Simulation summary

amorphous InGaZnO4 (cooled at 270 K/ps), O atom (neighbours Zn at 2.01 Å (which has 3 O), Ga at 2.02 Å (4 O), Zn at 2.08 Å (4 O), In at 2.19 Å (5 O); 2.51 Å from the defect) at an O vacancy holding one H (charge +1; as H on metal; the missing O was bonded to 1 In, 1 Ga and 1 Zn; nearest metals Ga at 1.8 Å, Zn at 1.9 Å, In at 2.2 Å, Zn at 3.2 Å and Ga at 3.2 Å); HSE06 ΔSCF on r2SCAN geometries (remark: not checked against measurements; a learned potential made the glass; without the cell's charged background, about 0.2 eV higher per unit of positive charge); core-level O 1s binding-energy shift (relative to its element's mean in the defect-free film) -0.08 eV